Within RPBE, Co_6 cluster adsorbed on Al(111) (unreacted on the surface) (remark: the same calculation in r2SCAN+rVV10 missed its lab check; a larger cell may hold a lower, longer shape; rests on an intact structure that is metastable against reacting with the surface) is found to have an energy of the heaped or upright form less the flat-lying form of 0.69 eV.
Within r2SCAN+rVV10, W_5 cluster adsorbed on Ti(0001) (unreacted on the surface) (remark: this method missed its lab check; the slab's magnetism may be an artefact) is found to have an energy of the heaped or upright form less the flat-lying form of 0.80 eV.
a 6-atom titanium nucleus on the clean TaC(100) surface (unreacted on the surface) was studied in r2SCAN+rVV10 (remark: this method missed its lab check; its magnetic state differs between methods), where its energy of the heaped or upright form less the flat-lying form equals 1.19 eV.
a cluster of 2 W atoms on a single layer of 1T-HfS2 (unreacted on the surface) was studied in DFT-PBEsol (remark: the same calculation in r2SCAN+rVV10 missed its lab check; rests on an intact structure that is metastable against reacting with the surface), where its energy of the heaped or upright form less the flat-lying form equals 1.06 eV.
a supported cluster of 6 silver atoms on bare β-Mo2N(001) (unreacted on the surface) was studied in r2SCAN+rVV10 (remark: this method missed its lab check; the slab's magnetism may be an artefact), where its energy of the heaped or upright form less the flat-lying form equals 0.84 eV.
Within RPBE, a 3-atom cobalt nucleus on the clean TiN(100) surface (unreacted on the surface) (remark: the same calculation in r2SCAN+rVV10 missed its lab check) is found to have an energy of the heaped or upright form less the flat-lying form of -0.02 eV.
Ag_4 cluster adsorbed on W(110) (unreacted on the surface) was studied in r2SCAN+rVV10 (remark: this method missed its lab check), where its energy of the heaped or upright form less the flat-lying form equals 1.00 eV.
Within DFT-PBEsol, Ru3 cluster adsorbed on monolayer MoSe2 (unreacted on the surface) (remark: the same calculation in r2SCAN+rVV10 missed its lab check) is found to have an energy of the heaped or upright form less the flat-lying form of 0.38 eV.
a 4-atom silver nucleus on the clean InP(110) surface (unreacted on the surface) was studied in DFT-PBEsol (remark: the same calculation in r2SCAN+rVV10 missed its lab check; an atom lies within the surface; the flat form isn't level), where its energy of the heaped or upright form less the flat-lying form equals -0.20 eV.
Within r2SCAN+rVV10, Ru_4 cluster on hydroxylated α-Al2O3(0001) with 15.3 bridging OH groups per nm² (unreacted on the surface) (remark: this method missed its lab check; its magnetic state differs between methods; the flat form isn't level) is found to have an energy of the heaped or upright form less the flat-lying form of -0.29 eV.
Mn6 cluster adsorbed on monolayer WS2 (unreacted on the surface) was studied in r2SCAN+rVV10 (remark: this method missed its lab check; the flat form isn't level), where its energy of the heaped or upright form less the flat-lying form equals -0.93 eV.
5-atom palladium nucleus on α-cristobalite SiO2(101) bearing 4.9 single (non-geminal) silanols per nm² (unreacted on the surface) was studied in r2SCAN+rVV10 (remark: this method missed its lab check; may include a change of the surface itself; the program warned about an electronic state; the flat form isn't level), where its energy of the heaped or upright form less the flat-lying form equals -0.47 eV.
Within r2SCAN+rVV10, a cluster of 4 Cu atoms on Ru(0001) precovered with 0.25 ML of O at hcp sites in a (2×2) pattern (unreacted on the surface) (remark: this method missed its lab check; rests on an intact structure that is metastable against reacting with the surface; the slab's magnetism may be an artefact) is found to have an energy of the heaped or upright form less the flat-lying form of 0.72 eV.
Within r2SCAN+rVV10, Mo_3 on β-Si3N4(10-10) (4.5 NH2 nm⁻² and 4.5 NH nm⁻²) (unreacted on the surface) (remark: this method missed its lab check; may include a change of the surface itself; rests on an intact structure that is metastable against reacting with the surface; the flat form isn't level) is found to have an energy of the heaped or upright form less the flat-lying form of -0.39 eV.
Within rev-vdW-DF2, a cluster of 5 Cu atoms on Si0.5Ge0.5(100)-2×1 whose dimer atoms are all singly H-terminated (unreacted on the surface) (remark: the same calculation in r2SCAN+rVV10 missed its lab check; rests on an intact structure that is metastable against reacting with the surface) is found to have an energy of the heaped or upright form less the flat-lying form of 0.04 eV.
Within DFT-PBEsol, Mo_2/graphene (unreacted on the surface) (remark: the same calculation in r2SCAN+rVV10 missed its lab check; the program warned about an electronic state) is found to have an energy of the heaped or upright form less the flat-lying form of 0.12 eV.
Within r2SCAN+rVV10, a Mo cluster of 4 atoms on the Si(111) surface, each top Si site bearing a single CH3 (unreacted on the surface) (remark: this method missed its lab check; may include a change of the surface itself; rests on an intact structure that is metastable against reacting with the surface) is found to have an energy of the heaped or upright form less the flat-lying form of -0.25 eV.
Au_6 cluster on bare TaN(100) with a distorted cubic structure of the substrate (unreacted on the surface) was studied in DFT-PBEsol (remark: the same calculation in r2SCAN+rVV10 missed its lab check; the thin slab's layers came apart, and that gain counts as binding; a soft, vacancy-free slab, unlike the real crystal), where its energy of the heaped or upright form less the flat-lying form equals 0.38 eV.
Zn6 cluster adsorbed on monolayer WSe2 (unreacted on the surface) was studied in rev-vdW-DF2 (remark: the same calculation in r2SCAN+rVV10 missed its lab check; a larger cell may hold a lower, longer shape), where its energy of the heaped or upright form less the flat-lying form equals 0.17 eV.
Within r2SCAN+rVV10, a 6-atom Pt cluster on Pt(111) (unreacted with the surface) (remark: this method missed its lab check; a larger cell may hold a lower, longer shape; the program warned about an electronic state) is found to have an energy of the heaped or upright form less the flat-lying form of 0.70 eV.
Within r2SCAN+rVV10, a cluster of 3 W atoms on the bare monoclinic HfO2(-111) surface (unreacted on the surface) (remark: this method missed its lab check; rests on an intact structure that is metastable against reacting with the surface; the flat form isn't level) is found to have an energy of the heaped or upright form less the flat-lying form of 0.52 eV.
Au_3 cluster adsorbed on Mo(110) (unreacted on the surface) was studied in DFT-PBEsol (remark: the same calculation in r2SCAN+rVV10 missed its lab check), where its energy of the heaped or upright form less the flat-lying form equals 1.34 eV.
a 2-atom Sb cluster on a free monolayer of MoS2, with one top S in 16 missing (unreacted with the surface) was studied in rev-vdW-DF2 (remark: the same calculation in r2SCAN+rVV10 missed its lab check; the flat form isn't level), where its energy of the heaped or upright form less the flat-lying form equals 0.05 eV.
a 3-atom Mo cluster on bare AlN(10-10) (unreacted with the surface) was studied in r2SCAN+rVV10 (remark: this method missed its lab check), where its energy of the heaped or upright form less the flat-lying form equals 1.22 eV.